Simulation summary

Within vdW-DF3-opt2, Pd1 Pt1 Y2 [Fm-3m] (remark: without LO-TO splitting) is found to have a highest-frequency Γ mode without LO–TO splitting of 177 1/cm.

Within r²SCAN, In4AlN5 [I-4m2] (remark: without LO-TO splitting) is found to have a highest-frequency Γ mode without LO–TO splitting of 661 1/cm.